fluorinated m-HfO2(-111) (18.3 F/nm²) with adsorbed COS (adsorbed as the whole molecule, 0.76 per square nanometre) was studied in r2SCAN+rVV10 (remark: the surface is metastable, as it has a lower form; a bond of the surface opens), where its energy cost of deforming the surface to its adsorbed geometry equals 0.27 eV, its adsorbate preparation energy equals 0.02 eV, its interaction term of the adsorption energy, with adsorbate and surface in their deformed geometries equals -0.74 eV, its nonlocal dispersion contribution to the adsorption energy equals -0.24 eV, its ZPE change on adsorption equals 0.03 eV and its ω_max of the adsorbate (harmonic) equals 2058 1/cm.

SiMe2(NMe2)2 adsorbed on Si0.5Ge0.5(100)-(2×1), with one Cl on each dimer atom (coverage 0.82 per nm², intact) was studied in r2SCAN+rVV10 (remark: the gap nearly closes, so it's sensitive to the cell and method; one random arrangement of the alloy), where its energy cost of deforming the surface to its adsorbed geometry equals 0.00 eV, its adsorbate preparation energy equals 0.04 eV, its interaction term of the adsorption energy, with adsorbate and surface in their deformed geometries equals -0.51 eV and its nonlocal dispersion contribution to the adsorption energy equals -0.37 eV.